harmonic transition-state theory on RPBE//rev-vdW-DF2 run on AlCl₂(a) → AlCl(a) + Cl(a) on NiAl(110)-Al/Ni (remark: the saddle has no imaginary mode on a rigid slab) finished: decadic logarithm of the forward rate coefficient in s⁻¹ at 200 °C = 6.9, decadic logarithm of the forward rate coefficient in s⁻¹ at 300 °C = 7.9, decadic logarithm of the forward rate coefficient in s⁻¹ at 400 °C = 8.6, log10 of the backward rate constant in site⁻¹ s⁻¹ at 300 °C and unit coverages = 12.2